First-principles data

| crystal | space group | system | functional | EA [eV] |
|---|---|---|---|---|
| InZnCsP2(010) surface | #12 | 4.2 Å film | DFT (r2SCAN) | 2.3 |
| In5N2As2Sb(010) surface | #8 | 8.0 Å film | SOGGA | 4.2 |